Simulation summary

## zirconium tantalum antimonide Zr2TaSb (space group P4/mmm, No. 123)
SOGGA results
E_f: -0.41 eV/atom

## Mg2Cd6S7Se (space group P3m1)
PBEsol results
E_f: -0.80 eV/atom

## Sc2Pt2Ge3 (space group Cmcm)
PET-OMat-S (machine-learned potential) results
E_f: -0.76 eV/atom

## indium aluminum oxide InAlO3 (space group R3c, No. 161)
PBEsol results
E_f: -2.32 eV/atom

## Sn2GePb5 (space group Imm2, No. 44)
r²SCAN+SOC results
E_f: 0.15 eV/atom

## ordered InGaTe1.5Se1.5 (space group Cm, No. 8)
r²SCAN+D3(BJ) results
E_f: -0.50 eV/atom

## rubidium iridium sulfide RbIrS2 (space group P-3m1, No. 164)
LDA results
E_f: -0.85 eV/atom

## Pt-Ni compound PtNi15 (space group P-6m2, No. 187)
SevenNet-l3i5 (machine-learned potential) results
E_f: -0.01 eV/atom

## ordered LiMg0.5Cd0.5P (space group P-4m2, No. 115)
PBEsol+D3(BJ) results
E_f: -0.62 eV/atom

## CsTlVF2Br4 (space group I-4m2)
r2SCAN results
E_f: -1.93 eV/atom

## calcium lithium phosphide CaLiP (space group P63/mmc, No. 194)
r2SCAN results
E_f: -1.18 eV/atom

## Zr3Si5C8 (space group P3m1)
HSE06 results
remark: doubtful: it includes the strain energy of another functional's geometry
E_f: -0.05 eV/atom

## MgPo (space group F-43m, No. 216)
HSE06 results
E_f: -0.79 eV/atom

## CdSnGe2P3As (space group P1, No. 1)
MACE-MPA-0 (machine-learned potential) results
E_f: 0.00 eV/atom

## wurtzite CdS (space group P63mc)
LDA results
E_f: -0.75 eV/atom
experiment: formation enthalpy = -34.6 kcal/mol, or -0.75 eV/atom (291 K)

## zirconium palladium platinum germanide Zr4PdPt3Ge4 (space group Pm, No. 6)
r2SCAN results
E_f: -1.05 eV/atom

## Ag-Au-Sn compound Ag2AuSn4 (space group C2/m, No. 12)
PET-OMat-S (machine-learned potential) results
E_f: -0.05 eV/atom

## cesium rhenium fluoride Cs2ReF6 (space group P-3m1, No. 164)
PBEsol results
E_f: -2.50 eV/atom

## TiRh (space group P4/mmm)
RPA@r²SCAN results
E_f: -0.74 eV/atom
experiment: TiRh (phase not stated): formation enthalpy = -143 kJ/mol (calorimetry at 1400 K, high-temperature mixing calorimetry)

## strontium lead selenide Sr5PbSe6 (space group P-31m, No. 162)
PBEsol results
E_f: -1.73 eV/atom

## C8H7PO2 (space group P21, No. 4)
LDA results
remark: doubtful: it includes the strain energy of another functional's geometry
E_f: -0.15 eV/atom

## cesium magnesium iridium chloride CsMgIrCl6 (space group P312, No. 149)
PBEsol results
E_f: -1.36 eV/atom

## La-Ta-Sn compound LaTa2Sn2 (space group I4/mmm, No. 139)
HSE06 results
remark: doubtful: it includes the strain energy of another functional's geometry
E_f: -0.34 eV/atom

## zinc chromium oxide Zn3CrO6 (space group R3, No. 146)
PBEsol results
E_f: -1.47 eV/atom

## MgAl2Se2S2 (space group P-4)
PET-OMat-S (machine-learned potential) results
E_f: -1.09 eV/atom

## Hf2NbGa (space group Cmcm)
PET-OMat-S (machine-learned potential) results
E_f: -0.25 eV/atom

## sodium zinc tin selenide Na2ZnSnSe4 (space group I-42m, No. 121)
PBEsol results
E_f: -0.72 eV/atom

## Co-Pt-Cu compound Co3PtCu (space group R3m, No. 160)
PBEsol results
E_f: 0.10 eV/atom

## La-Ni-Sn compound LaNiSn (space group P-62m, No. 189)
MACE-MPA-0 (machine-learned potential) results
E_f: -0.63 eV/atom

## Bi2PS (space group R-3m, No. 166)
PBEsol results
E_f: -0.07 eV/atom

## barium thallium niobium oxide Ba2TlNbO6 (space group I4/m, No. 87)
r2SCAN results
E_f: -2.65 eV/atom

## ordered Ta1.5Nb1.5W2Mo2 (space group Amm2, No. 38), Amm2 configuration, 67% heteroatomic pairs
PBEsol results
E_f: -0.07 eV/atom